Crystal & Space group & Case & Theory & Remark & Effective activation energy for diffusion via Mo vacancies along the b axis at 300 °C (formation + migration) [eV] & Arrhenius activation energy of D_b for the Al antisite-vacancy pair at 300 °C, including defect formation and migration [eV] & Arrhenius activation energy of D_b for the Mo antisite-vacancy pair at 300 °C, including defect formation and migration [eV] & Total effective activation energy along b for diffusion by vacancy pairs (divacancies) at 300 °C, formation plus migration [eV] & Q_eff for Mo interstitial-mediated diffusion, ∥ b, 300 °C (E_f + E_m) [eV] \\
\hline
Al8Mo3 & C2/m & off-stoichiometric, +0.2 at.% Al, cell angle beta = 101 deg & PBEsol + dilute-defect thermodynamics & the same calculation in r2SCAN missed its lab check on diffusion in compounds; a lower path may exist & 3.96 & 3.95 & 6.76 & 5.27 & 7.45 \\